DFT results

S adsorbed on free-standing single-layer 2H-MoS<sub>2</sub> by r2SCAN+rVV10 (remark: not checked against measurements) → E<sub>f</sub>^0 referenced to α-sulfur 1.04 eV, E^f(q = 0) at the Mo-rich limit 2.43 eV, E^f(q = 0) at the S-rich limit 1.04 eV
bare Ru(0001) versus amorphous HfO2 with 6.7 OH per nm², initial uptake of (benzene)(1,3-cyclohexadiene)ruthenium with no inhibitor, precursor at 10 Pa by transition-state theory on rev-vdW-DF2//r2SCAN+rVV10 (no better than guessing on published processes) (remark: this method missed its lab check on sticking probabilities; first steps on ideal surfaces, not a film's selectivity; one patch of a glass that a learned potential made; the limits are for a further step that takes 1 s or no time; this approach missed its lab check on selectivity; uptake on HfO2 may be too low; uptake on Ru(0001) may be too high) → lower limit of log10 of the uptake-rate ratio Ru(0001)/HfO<sub>2</sub> at 150 °C 9.5, lower limit of log10 of the uptake-rate ratio Ru(0001)/HfO<sub>2</sub> at 250 °C 8.9, lower limit of log10 of the uptake-rate ratio Ru(0001)/HfO<sub>2</sub> at 350 °C 8.4, upper bound on log10 of the uptake-rate ratio, Ru(0001) to HfO<sub>2</sub>, at 150 °C 14.9, upper bound on log10 of the uptake-rate ratio, Ru(0001) to HfO<sub>2</sub>, at 250 °C 15.7, upper bound on log10 of the uptake-rate ratio, Ru(0001) to HfO<sub>2</sub>, at 350 °C 16.2
the gas-phase reaction Bi(NEt2)3 → Bi(NEt2)2 + NEt2 by a collision-limit estimate on r2SCAN-D4//PBE0-D3(BJ) (remark: not checked against measurements) → log10 of an upper bound on the high-pressure rate constant in s⁻¹ at 200 °C 2.9, log10 of an upper bound on the high-pressure rate constant in s⁻¹ at 300 °C 6.0, log10 of an upper bound on the high-pressure rate constant in s⁻¹ at 400 °C 8.2
initially bare amorphous HfO2, after adsorbing 15.1 HF per nm², 1.20 nm² cell by r2SCAN+rVV10 (remark: a rebuilt layer, which a real surface needn't reach; from a provisional projection; one patch of a glass that a learned potential made) → average Hf-O back-bond ICOHP before surface modification (bonds that stay intact, surface Hf that receives 2 added F) -4.88 eV, mean ICOHP of remaining hafnium–oxygen back bonds after the modification at surface Hf attached to 2 added F -4.49 eV